DFT results

According to PBEsol+U+SOC, Zr$_2$SnPtS$_8$ (P3m1, #156) (constrained to the Ti$_2$SnPtS$_8$ lattice) has a theoretical band gap of 0.31 eV.
According to HSEsol, TiSeTe (F-43m, #216) has a theoretical band gap of 0.00 eV.
According to HSE12s, Y$_2$Ni$_2$Sn (Immm, #71) has a theoretical band gap of 0.00 eV.
According to TPSSh, CdO (F-43m) (at 3 GPa) has a theoretical band gap of 0.47 eV. When CdO (rock-salt, Fm-3m) at ambient pressure is measured, the band gap is 0.8 eV (298 K, indirect).
According to HSE06 hybrid DFT, CsRbV$_2$N$_4$ (F-43m, #216) (uniaxial [110] strain of -1%) has a theoretical band gap of 1.30 eV.
According to EV93, MgGeP2 (P-4m2) has a theoretical band gap of 0.73 eV. When MgGeP2 (sphalerite, F-43m) is measured, the band gap is 2.0 eV.
According to DD-r2SCANH, C2F6S (P21/m) (at 3 GPa) has a theoretical band gap of 9.54 eV.
According to HSE06 hybrid DFT, Ag4AuSn (C2) has a theoretical band gap of 0.00 eV.